Computed values

CuGdGe<sub>24</sub>Si<sub>32</sub>BP<sub>5</sub> in P1, triclinic / DFT-HSE06 / computed band gap: 0.36 eV
In8Ga23IrO48 in P1 / DFT-HSE06 / computed band gap: 1.84 eV
ScMg<sub>6</sub>AgS<sub>8</sub> in Fm-3m, cubic / DFT-HSE06 / computed band gap: 3.10 eV
Sc<sub>2</sub>Ba<sub>3</sub>O<sub>5</sub>F<sub>2</sub> in I4/mmm, tetragonal / DFT-HSE06 / computed band gap: 5.47 eV
Ti9Au2Si2C4N2 in R-3m / DFT-r2SCAN / computed band gap: 0.00 eV
bismuth oxide (Bi<sub>2</sub>O<sub>3</sub>) in Cmcm, orthorhombic / DFT-HSE06 / computed band gap: 3.50 eV; vs experiment: Bi2O3 (α, monoclinic, P21/c): band gap 2.85 eV
AgGeH<sub>2</sub>SI<sub>3</sub> in Cc, monoclinic / DFT-HSE06 / computed band gap: 2.41 eV
AlPbBaSbO<sub>6</sub> in F-43m, cubic / DD-r2SCANH with spin-orbit coupling / computed band gap: 4.18 eV
W<sub>7</sub>MnSr<sub>23</sub>NaN<sub>32</sub> in Cm, monoclinic / r2SCANh / computed band gap: 2.02 eV
AlBe<sub>2</sub>Zn<sub>12</sub>Mg<sub>4</sub>CuTe<sub>20</sub> in I-4, tetragonal / DFT-HSE06 / computed band gap: 2.32 eV
Sn<sub>4</sub>Zr<sub>5</sub>O<sub>15</sub> in P-1, triclinic / DFT-HSE06 / computed band gap: 1.44 eV
Ca<sub>3</sub>TeSe<sub>2</sub> in P6<sub>3</sub>/mmc, hexagonal / DFT-HSE06 / computed band gap: 2.27 eV
RhCuAs in Pnma / DFT-HSE06 / computed band gap: 0.00 eV
Cu2MoO4 in Pn-3m / DFT-HSE06 / computed band gap: 4.02 eV
Sr<sub>7</sub>Si<sub>21</sub>N<sub>32</sub> in Pm, monoclinic / DFT-HSE06 / computed band gap: 3.01 eV
Zn<sub>24</sub>Se<sub>6</sub>S<sub>17</sub> in Pm, monoclinic / r2SCANh / computed band gap: 2.77 eV
Ca<sub>15</sub>Ge<sub>8</sub>SiO<sub>32</sub> in P1, triclinic / G0W0 with spin-orbit coupling / computed band gap: 5.05 eV
ordered Sr<sub>0.4</sub>Ca<sub>0.6</sub>F<sub>2</sub> in R-3m, rhombohedral / DFT-HSE06 / computed band gap: 8.67 eV
Li7Ag2Ta15O44 in R3 / r2SCANh / computed band gap: 1.59 eV
Se<sub>5</sub>S in C2, monoclinic / DFT-HSE06 / computed band gap: 1.69 eV
Zn<sub>8</sub>Cd<sub>7</sub>GdAsTe<sub>7</sub>Se<sub>8</sub> in Cm, monoclinic / DFT-HSE06 / computed band gap: 1.78 eV
In<sub>6</sub>Pd<sub>4</sub>RhLi<sub>5</sub> in F-43m, cubic / DFT-HSE06 / computed band gap: 0.00 eV
H4Si3O4 in P21 / r2SCAN+rVV10 / computed band gap: 6.27 eV
ordered InAs<sub>0.8</sub>P<sub>0.2</sub> in I-4, tetragonal / DFT-r2SCAN / computed band gap: 0.26 eV
Ta<sub>7</sub>TlO<sub>19</sub> in P-6c2, hexagonal / DFT-HSE06 / computed band gap: 2.46 eV
CuSr<sub>2</sub>AsTe in P6<sub>3</sub>/mmc, hexagonal / DD-r2SCANH with spin-orbit coupling / computed band gap: 1.18 eV
SnMg<sub>2</sub>Se<sub>4</sub> in P4<sub>1</sub>22, tetragonal / DFT-HSE06 / computed band gap: 1.62 eV
GaZnPS in Pmn2<sub>1</sub>, orthorhombic / DFT-HSE06 / computed band gap: 2.76 eV
BaNa<sub>2</sub>GeTe<sub>4</sub> in I-42m, tetragonal / DFT-HSE06 / computed band gap: 1.27 eV
cesium pertechnetate (CsTcO<sub>4</sub>) in Pnma, orthorhombic / DFT-HSE06 / computed band gap: 5.06 eV
Sn<sub>2</sub>In<sub>5</sub>Sc<sub>3</sub>Zn<sub>2</sub>O<sub>18</sub> in P3, trigonal / G0W0 with spin-orbit coupling / computed band gap: 4.27 eV
InGa2F9 in P321 / DFT-HSE06 / computed band gap: 6.91 eV